Calculated properties

We ran r2SCAN on an O atom (bonded to 1 In and 2 Zn; 2.85 Å from the defect) at an O vacancy holding two H (charge 0; as two H on metals; the missing O was bonded to 1 Ga and 2 Zn; nearest metals Ga at 1.8 Å, Zn at 2.0 Å, Zn at 2.8 Å, In at 2.9 Å and Ga at 3.7 Å) in a-InGaZnO4 (low density, 4.75 g/cc) (remark: such values missed their lab check; a learned potential made the glass) and found that its ¹⁷O quadrupolar coupling constant C_Q is 5.56 MHz and its asymmetry η_Q of the quadrupole coupling tensor is 0.40.
When the reaction Al(C2H5)3Cl* → Al(C2H5)2Cl* + C2H5* on Al-terminated γ-TiAl(110) is calculated with harmonic transition-state theory on r²SCAN+rVV10//rev-vdW-DF2 (remark: the same calculation in rev-vdW-DF2 missed its lab check on barriers; only an estimate, as no saddle converged; the slab's lower magnetic state isn't used), the log10 k_fwd (s⁻¹) at 200 °C is 7.6, the log10 k_fwd (s⁻¹) at 300 °C is 8.6, the log10 k_fwd (s⁻¹) at 400 °C is 9.4 and the log10 k_b (s⁻¹ per site, unit coverages) at 300 °C is 4.1.
We ran r²SCAN+rVV10 on a Hf atom (bonded to 4 Cl, and to 2 F of the surface) of intact adsorbed HfCl4 on AlN(0001), with three F for every four top Al atoms (coverage 1.00 per nm²) (remark: the slab has an unscreened polarization field; a bond of the surface opens) and found that its Hf-Cl bond length (min) is 2.29 angstrom, its largest bond length d(Hf–Cl) is 2.63 angstrom, its length of the Hf-F bond to the substrate is 2.12 angstrom and its vertical distance above the highest heavy atom of the adsorbate-free surface is 1.4 angstrom.
We ran transition-state theory on rev-vdW-DF2//r²SCAN+rVV10 on the reaction O-[C5H13O2Si]* + Mo(NtBu)2(NMe2)2 → O-Mo(NtBu)2(NMe2)* + [C5H13O2Si]NMe2 (Mo(NtBu)2(NMe2)2 = bis(tert-butylimido)bis(dimethylamido)molybdenum) at a full inhibitor layer of trimethoxy(propyl)silane (bound by Si(nPr)(OMe)3 + H* → SiC5H13O2* + CH4O; 2.8 per nm²) on amorphous SiO2 with 4.1 OH per nm² (1.45 nm² cell, gas at 10 Pa) (remark: not checked against measurements; from a constrained structure, not a true saddle; one patch of a glass that a learned potential made; the slab has a lower form; with estimated vibrations) and found that its Arrhenius activation energy at 250 °C, relative to the adsorbed state is 5.05 eV, its log10 of the forward rate constant from the adsorbed state (s⁻¹) at 250 °C is -40.8 and its log10 of the reaction probability at 250 °C is -54.9.
When Y on B's site in h-BN (space group P63/mmc) (in the growth that favours it most, with chemical potentials relative to the elements of -1.69 eV for Y and -0.42 eV for B) is calculated with r²SCAN+rVV10 with HSE06 band edges + a polaron self-interaction correction (remark: not converged with the cell's size; not checked against measurements), the formation energy in the +1 charge state with the Fermi level at the valence band maximum is 3.37 eV.
When CH3C adsorbed on Al/Co-terminated CoAl(110) (surface cell area 0.91 nm²) is calculated with optB88-vdW//rev-vdW-DF2 (remark: not checked against measurements; the program warned about an electronic state), the mean energy of formation per adsorbate from CH4(g) and H2(g) at 5.5 per nm² is 1.37 eV, the mean energy of formation per adsorbate from CH4(g) and H2(g) at 6.6 per nm² is 1.46 eV, the mean energy of formation per adsorbate from CH4(g) and H2(g) at 7.7 per nm² is 1.63 eV and the mean energy of formation per adsorbate from CH4(g) and H2(g) at 8.8 per nm² is 1.77 eV.
When the second intermediate in the aqueous cleavage of the Si-O bond of SiF3-OSi(OH)3 (a cluster model of SiO2) by F⁻ (3 further explicit waters, etchant at 1 mol/L, associative path; at this point: adduct) is calculated with B3LYP-D4/C-PCM, the length of the Si–O bond to the leaving group is 1.717 angstrom.
When an O atom (bonded to H and C, and to Zr of the surface; donating an H bond to O) of intact adsorbed hexafluoroacetylacetone (enol) on clean (-111) face of ZrO2 in the monoclinic phase (coverage 0.75 × 10¹⁴ cm⁻²) is calculated with r²SCAN+rVV10 (remark: at best metastable, as a reacted form is lower), the interatomic distance between bonded O and H atoms is 0.98 angstrom, the interatomic distance between bonded O and C atoms is 1.44 angstrom, the length of the O-Zr bond to the substrate is 2.49 angstrom, the d(H···O) of the donated H-bond is 2.14 angstrom and the vertical distance above the highest heavy atom of the adsorbate-free surface is 1.5 angstrom.
When a full inhibitor layer of bis(dimethylamino)dimethylsilane (bound by SiMe2(NMe2)2 → SiC6H17N2* + ½ H2) on bare Mo(110) (1.54 nm² cell, 2.0 molecules per nm²) is calculated with r²SCAN+rVV10 (remark: this method missed its lab check on layers' densities and losses; the full layer is bonded otherwise than a lone molecule), the reaction energy per molecule, averaged over the layer is -1.44 eV and the ΔE_r of re-attaching the weakest-held molecule is -0.76 eV.
We ran HSE06 on normal Ge-Ge bond near the interface between Ge(001) and GeO2 (1.1 Å into the Ge from interface 1, at a site bonded to 3 Ge + 1 O) (remark: one site in one model; shallow levels aren't counted) and found that its q for all E_F within the Ge band gap is 0.00 e.
We ran LC-ωPBE-D3(BJ)/SMD//B3LYP-D4 on aqueous Ga-N scission with H3PO4 as the etching species (Ga(OH)2(H2O)-NHGa(OH)2(H2O) cluster for GaN) (3 additional explicit water molecules, 1 M etchant, pathway in which the metal first binds the incoming group) (remark: this method missed its lab check; includes the metal's uptake of water; the metal may hold too few waters; forms with a further bridge, which can be much lower, were left out) and found that its ΔG of the reactant complex vs. separated reactants (25 °C) is -22.5 kJ/mol, its Gibbs energy with respect to the infinitely separated reactants of the intermediate with the bond intact and a new group other than water coordinated to the metal at 25 °C is -51.6 kJ/mol, its ΔG‡ of the second TS (Ga–N scission with H transfer, 25 °C) measured from the separated reactants is 18.1 kJ/mol and its Gibbs free energy of the product complex relative to the separated reactants at 25 °C is -55.8 kJ/mol.
We ran harmonic transition-state theory on optB88-vdW//rev-vdW-DF2 on the reaction MoOCl4* + SiCl3* → MoOCl3* + SiCl4* on Si-terminated hexagonal MoSi2(10-11) (remark: the same calculation in rev-vdW-DF2 missed its lab check on barriers; further bonds break past the saddle) and found that its log10 of the forward reaction rate per site in s⁻¹ at unit coverages and 200 °C is 3.8, its log10 of the forward reaction rate per site in s⁻¹ at unit coverages and 300 °C is 5.5, its log10 of the forward reaction rate per site in s⁻¹ at unit coverages and 400 °C is 6.7 and its log10 k_b (s⁻¹ per site, unit coverages) at 300 °C is 3.8.
We ran harmonic transition-state theory on optB88-vdW//rev-vdW-DF2 on TiHNF* → TiNF* + H* on N/Ti-terminated TiN(100) (remark: the same calculation in rev-vdW-DF2 missed its lab check on barriers) and found that its log10 k_fwd (s⁻¹) at 200 °C is -4.6, its log10 k_fwd (s⁻¹) at 300 °C is -1.5, its log10 k_fwd (s⁻¹) at 400 °C is 0.7 and its log10 k_b (s⁻¹ per site, unit coverages) at 300 °C is 7.9.
We ran PBEsol on a substitutional silver dopant (AgCu) in Cu (remark: this method missed its lab check) and found that its triply degenerate eigenvalue of the elastic dipole tensor (> 0 for dilatation of the crystal) is 6.1 eV.
When a hafnium-on-gallium substitution (HfGa) in α-Ga2O3 (space group R-3c, no. 167) (charge +1, defect conc. 1E20 cm-3, w/o free-carrier scattering) is calculated with PBEsol (partly with r²SCAN force constants) + T-matrix and Boltzmann transport (remark: the same calculation in r2SCAN missed its lab check on dopants that give free carriers), the mean inverse phonon lifetime at 1.5 THz from the defect mass difference alone is 1.0 ns⁻¹, the mean inverse phonon lifetime at 2 THz from the defect mass difference alone is 5.1 ns⁻¹, the mean inverse phonon lifetime at 3 THz from the defect mass difference alone is 100 ns⁻¹, the mean inverse phonon lifetime at 4 THz from the defect mass difference alone is 50 ns⁻¹, the mean inverse phonon lifetime at 6 THz from the defect mass difference alone is 42 ns⁻¹ and the mean inverse phonon lifetime at 8 THz from the defect mass difference alone is 34 ns⁻¹.
We ran HSE06 ΔSCF on r²SCAN+rVV10 geometries on a Si atom (bonded to 2 F, and to O of the surface) of intact adsorbed SiF2 on Al2O3 (amorphous, 7.2 surface OH per nm²) (coverage 0.90 × 10¹⁴ cm⁻²) (remark: not checked against measurements; one small patch, and a learned potential made the glass; the surface is metastable, as it has a lower form; a bond of the surface opens) and found that its Si 2p3/2 binding energy shift relative to Si bonded to 2 F in gas-phase SiF2 is -3.09 eV.